Fe<sub>2</sub>NiSiO<sub>6</sub> (P-1, triclinic) / r2SCAN+U / largest atomic magnetic moment: 3.88 μ_B / magnetisation μ<sub>0M</sub>: 0.22 T / energy gain of the FM state over the most stable alternative spin configuration: -149 meV per magnetic atom
Cu2MnAl-type GaFeTi<sub>2</sub> / r2SCAN / largest atomic magnetic moment: 2.29 μ_B / magnetisation μ<sub>0M</sub>: 0.16 T / spin polarization ratio at the Fermi energy (absolute value): 9 % / energy gain of the FM state over the most stable alternative spin configuration: 58 meV per magnetic atom
Fe<sub>2</sub>AgNaS<sub>4</sub> (P2<sub>1</sub>, monoclinic) / r2SCAN / largest atomic magnetic moment: 3.41 μ_B / magnetisation μ<sub>0M</sub>: 0.00 T / energy gain of the FM state over the most stable alternative spin configuration: -518 meV per magnetic atom
Al<sub>3</sub>NiSiN<sub>5</sub> (P2<sub>1</sub>, monoclinic) / r2SCAN (remark: the magnetic order is undecided) / largest atomic magnetic moment: 1.52 μ_B / magnetisation μ<sub>0M</sub>: 0.11 T / energy gain of the FM state over the most stable alternative spin configuration: -15 meV per magnetic atom
VSrO<sub>3</sub> (P6<sub>3</sub>/mmc, hexagonal) / r2SCAN / largest atomic magnetic moment: 0.71 μ_B / magnetisation μ<sub>0M</sub>: 0.00 T / spin polarization ratio at the Fermi energy (absolute value): 0.00 % / energy gain of the FM state over the most stable alternative spin configuration: -10 meV per magnetic atom
MnBiF<sub>6</sub> (P-1, triclinic) / r2SCAN+U+rVV10 (remark: the magnetic order is undecided) / largest atomic magnetic moment: 3.32 μ_B / magnetisation μ<sub>0M</sub>: 0.43 T / energy gain of the FM state over the most stable alternative spin configuration: 0.0 meV per magnetic atom
Mn<sub>2</sub>CrBa<sub>2</sub>P<sub>2</sub>O<sub>2</sub> (I-4m2, tetragonal) / r2SCAN / largest atomic magnetic moment: 3.78 μ_B / magnetisation μ<sub>0M</sub>: 0.37 T / spin polarization ratio at the Fermi energy (absolute value): 61 % / energy gain of the FM state over the most stable alternative spin configuration: -323 meV per magnetic atom
OsNa<sub>2</sub>F<sub>7</sub> (Fd-3m, cubic) / r2SCAN+rVV10 / largest atomic magnetic moment: 1.40 μ_B / magnetisation μ<sub>0M</sub>: 0.00 T / energy gain of the FM state over the most stable alternative spin configuration: -7 meV per magnetic atom
InFe<sub>2</sub>Th<sub>2</sub> (I4/mmm, tetragonal) / r2SCAN / largest atomic magnetic moment: 2.53 μ_B / magnetisation μ<sub>0M</sub>: 0.45 T / spin polarization ratio at the Fermi energy (absolute value): 23 % / energy gain of the FM state over the most stable alternative spin configuration: 12.3 meV per magnetic atom
TiAlFeSrN<sub>2</sub> (P2<sub>1</sub>/m, monoclinic) / PBEsol (remark: the magnetic order is undecided) / largest atomic magnetic moment: 1.52 μ_B / magnetisation μ<sub>0M</sub>: 0.00 T / spin polarization ratio at the Fermi energy (absolute value): 0.00 % / energy gain of the FM state over the most stable alternative spin configuration: -4 meV per magnetic atom
Na<sub>9</sub>Fe<sub>4</sub>Mo<sub>5</sub>O<sub>28</sub>P (R3m, rhombohedral) / r2SCAN+U / largest atomic magnetic moment: 3.81 μ_B / energy gain of the FM state over the most stable alternative spin configuration: -208 meV per magnetic atom
NiW<sub>2</sub>Ti (Pmma, orthorhombic) / r2SCAN / largest atomic magnetic moment: 0.33 μ_B / magnetisation μ<sub>0M</sub>: 0.00 T / spin polarization ratio at the Fermi energy (absolute value): 0.00 %
PtFeSi<sub>2</sub> (Pmn2<sub>1</sub>, orthorhombic) / r2SCAN / largest atomic magnetic moment: 1.78 μ_B / magnetisation μ<sub>0M</sub>: 0.00 T / spin polarization ratio at the Fermi energy (absolute value): 0.00 % / energy gain of the FM state over the most stable alternative spin configuration: -49.8 meV per magnetic atom
SnCoHf (P-62m, hexagonal) / r2SCAN / largest atomic magnetic moment: 1.24 μ_B / magnetisation μ<sub>0M</sub>: 0.00 T / spin polarization ratio at the Fermi energy (absolute value): 0.00 % / energy gain of the FM state over the most stable alternative spin configuration: -73 meV per magnetic atom
copper sesquioxide (Cmmm, orthorhombic) / r2SCAN / largest atomic magnetic moment: 0.71 μ_B / magnetisation μ<sub>0M</sub>: 0.33 T / spin polarization ratio at the Fermi energy (absolute value): 19 % / energy gain of the FM state over the most stable alternative spin configuration: 4.3 meV per magnetic atom
dimanganese silicate (R-3, rhombohedral) / r2SCAN+U / largest atomic magnetic moment: 4.05 μ_B / magnetisation μ<sub>0M</sub>: 0.00 T / energy gain of the FM state over the most stable alternative spin configuration: -74 meV per magnetic atom [experiment: Mn2SiO4 (tephroite, Pnma): ordered moment 2.56 μB (single crystal, for Mn, 20 K, M1 site, antiferromagnetic component, in applied magnetic field, polarized neutron diffraction)]
MnLuC<sub>2</sub> (P6<sub>3</sub>/mmc, hexagonal) / PBEsol / largest atomic magnetic moment: 1.39 μ_B / magnetisation μ<sub>0M</sub>: 0.40 T / spin polarization ratio at the Fermi energy (absolute value): 11 % / energy gain of the FM state over the most stable alternative spin configuration: 5 meV per magnetic atom
ZnFeZr<sub>2</sub> (Fm-3m, cubic) / r2SCAN / largest atomic magnetic moment: 1.96 μ_B / magnetisation μ<sub>0M</sub>: 0.05 T / spin polarization ratio at the Fermi energy (absolute value): 18 % / energy gain of the FM state over the most stable alternative spin configuration: 125 meV per magnetic atom
RuZrO<sub>4</sub> (Cmmm, orthorhombic) / r2SCAN / largest atomic magnetic moment: 1.12 μ_B / magnetisation μ<sub>0M</sub>: 0.00 T / energy gain of the FM state over the most stable alternative spin configuration: -106 meV per magnetic atom
RuV2O7 (Pa-3) / r2SCAN+rVV10 / largest atomic magnetic moment: 1.07 μ_B / magnetisation μ<sub>0M</sub>: 0.15 T / spin polarization ratio at the Fermi energy (absolute value): 100 % / energy gain of the FM state over the most stable alternative spin configuration: 61 meV per magnetic atom
RuBi<sub>3</sub>Sr<sub>2</sub>O<sub>12</sub> (C2, monoclinic) / r2SCAN / largest atomic magnetic moment: 1.46 μ_B / magnetisation μ<sub>0M</sub>: 0.00 T / energy gain of the FM state over the most stable alternative spin configuration: -54 meV per magnetic atom
YMn2Al2B (P4/mmm) / r2SCAN (remark: the magnetic order is undecided) / largest atomic magnetic moment: 1.77 μ_B / magnetisation μ<sub>0M</sub>: 0.00 T / spin polarization ratio at the Fermi energy (absolute value): 0.00 % / energy gain of the FM state over the most stable alternative spin configuration: -3 meV per magnetic atom
IrSnO<sub>4</sub> (I4<sub>1</sub>md, tetragonal) / r2SCAN+rVV10 (remark: the magnetic order is undecided) / largest atomic magnetic moment: 0.46 μ_B / magnetisation μ<sub>0M</sub>: 0.17 T / spin polarization ratio at the Fermi energy (absolute value): 54 % / energy gain of the FM state over the most stable alternative spin configuration: 2 meV per magnetic atom
V<sub>2</sub>ZnCuO<sub>6</sub> (C2, monoclinic) / r2SCAN+U (remark: the magnetic order is undecided) / largest atomic magnetic moment: 1.48 μ_B / magnetisation μ<sub>0M</sub>: 0.10 T / energy gain of the FM state over the most stable alternative spin configuration: 0.0 meV per magnetic atom
Fe<sub>5</sub>S<sub>8</sub> (P2, monoclinic) / r2SCAN+rVV10 / largest atomic magnetic moment: 3.38 μ_B / magnetisation μ<sub>0M</sub>: 0.21 T / spin polarization ratio at the Fermi energy (absolute value): 17 %
Nd(CO3)2 (C2/c) / r2SCAN (remark: 4f moments left out) / largest atomic magnetic moment: 0.15 μ_B / magnetisation μ<sub>0M</sub>: 0.11 T / spin polarization ratio at the Fermi energy (absolute value): 100 %
NbRuGaO<sub>6</sub> (P-1, triclinic) / r2SCAN+U / largest atomic magnetic moment: 1.15 μ_B / magnetisation μ<sub>0M</sub>: 0.00 T / energy gain of the FM state over the most stable alternative spin configuration: -105 meV per magnetic atom
GaCr<sub>6</sub>Ge (Pm-3, cubic) / r2SCAN / largest atomic magnetic moment: 2.28 μ_B / magnetisation μ<sub>0M</sub>: 0.00 T / spin polarization ratio at the Fermi energy (absolute value): 0.00 % / energy gain of the FM state over the most stable alternative spin configuration: -111 meV per magnetic atom
Mn<sub>11</sub>V<sub>3</sub>Nb<sub>4</sub> (P4/mmm, tetragonal) / PBEsol (remark: the magnetic order is undecided) / largest atomic magnetic moment: 1.37 μ_B / magnetisation μ<sub>0M</sub>: 0.03 T / spin polarization ratio at the Fermi energy (absolute value): 4 % / energy gain of the FM state over the most stable alternative spin configuration: -2 meV per magnetic atom
TiSn3Sb5 (P-43n) / r2SCAN+rVV10 / largest atomic magnetic moment: 0.99 μ_B / magnetisation μ<sub>0M</sub>: 0.00 T / spin polarization ratio at the Fermi energy (absolute value): 0.00 % / energy gain of the FM state over the most stable alternative spin configuration: -27 meV per magnetic atom
Ca<sub>4</sub>O<sub>3</sub> (P4/nmm, tetragonal) / r2SCAN (remark: the magnetic order is undecided) / largest atomic magnetic moment: 0.09 μ_B / magnetisation μ<sub>0M</sub>: 0.02 T / spin polarization ratio at the Fermi energy (absolute value): 46 %
Cs5BaMg6Mn6Bi12 (Pmmm) / r2SCAN / largest atomic magnetic moment: 4.35 μ_B / magnetisation μ<sub>0M</sub>: 0.28 T / spin polarization ratio at the Fermi energy (absolute value): 100 % / energy gain of the FM state over the most stable alternative spin configuration: 12 meV per magnetic atom